Calculated properties

## a-InGaZnO4 (low density, 4.75 g/cc), In atom (bonded to 5 O; 3.38 Å from the defect) at an O vacancy holding one H (charge +1; as H on metal; the missing O was bonded to 2 In and 1 Ga; nearest metals Ga at 1.8 Å, In at 2.3 Å, In at 2.4 Å, Ga at 3.3 Å and Zn at 3.4 Å)
HSE06 on r²SCAN geometries results
remark: such values missed their lab check, which had only other elements; a learned potential made the glass
¹¹⁵In quadrupolar coupling constant C_Q: 171 MHz

## Ge(100)-(2×1)-H phase with all dimers doubly occupied as H–Ge–Ge–H, band of the symmetric Si-C stretch of CH3 bonded to Si (one mode per cell) at the reacting site after the step Ge-H* + SiMe3(NMe2) → Ge-SiMe3* + HNMe2, 1.3 nm² per periodic cell
DFT (PBEsol) results
remark: not checked against measurements; the product may have lower forms; rough, from few k-points
sum of the two in-plane components of the infrared intensity per cell: 8.7 km/mol

## gaseous ZnMeI, name: iodo(methyl)zinc
CCSD(T)//ωB97X-D3(BJ) results
IP_vert: 9.47 eV

## gas-phase dissociative ionization e⁻ + Si(CH2Ph)(OMe)3 → Si(CH2Ph)(OMe)2⁺ + OCH3 + 2 e⁻
r²SCAN-D4//ωB97X-D3(BJ) results
remark: not checked against measurements
thermochemical threshold E_th(0 K): 10.81 eV

## La-doped monoclinic HfO2 (P21/c) with La on 6.25% of cation sites and charge-compensating vacancies on 1.56% of O sites, on a (001) polar-phase template at -1% epitaxial strain, in its own energetically favored orientation, one Hf30La2O63 quasirandom configuration
DFT (r2SCAN) results
remark: not checked against measurements
mean static dielectric constant at fixed strain: 18.1
static ε^S_33 in the film frame, long axis along the normal and twofold axis in the plane: 15.8
⟨ε_∞⟩: 4.57
minimum principal value of the static relative permittivity tensor at fixed strain: 15.4
middle principal static relative permittivity at fixed strain: 19.2
highest principal static relative permittivity at constant strain: 19.7

## clean (110) facet of W, bis(ethylbenzene)molybdenum adsorbed on a full inhibitor layer of trimethoxy(propyl)silane (bound by Si(nPr)(OMe)3 → SiC5H13O2* + CH2O* + ½ H2; 2.0 per nm²), less one molecule per cell,, in-plane cell area 1.48 nm²
rev-vdW-DF2//r²SCAN+rVV10 results
remark: not checked against measurements; the reference layer relaxed to a lower form
energy change on adsorption of the intact molecule (negative if bound): -1.22 eV

## EtSH adsorbed on fluorinated monoclinic HfO2(-111), with 18.3 F per nm², coverage 0.76 per nm², intact
r²SCAN+rVV10 results
remark: the surface is metastable, as it has a lower form; a bond of the surface opens
Q_Bader(adsorbate), net: 0.16 e
VL shift upon adsorption: -0.60 eV

## a-Si3N4 surface bearing 4.3 NH2 groups and 4.3 NH groups per nm², reaction N-H* + AlMe3 → N-AlMe2* + CH4 (AlMe3 = trimethylaluminium), 1.16 nm² periodic slab, gas held at 10 Pa
transition-state theory on r²SCAN+rVV10 results
remark: this method missed its lab check on sticking probabilities; its edge-sharing tetrahedra may be unusually reactive; one patch of a glass that a learned potential made; the slab has a lower form
Arrhenius activation energy at 250 °C, relative to the adsorbed state: 0.89 eV
log10 of the prefactor of the reaction from the adsorbed state in s⁻¹ at 250 °C: 12.5
log10 of the surface reaction rate constant relative to the adsorbed state, k in s⁻¹, T = 250 °C: 3.9
log10 of the back-reaction rate constant in s⁻¹ at 250 °C: 2.2
base-10 logarithm of the reactive sticking coefficient, 250 °C: -0.4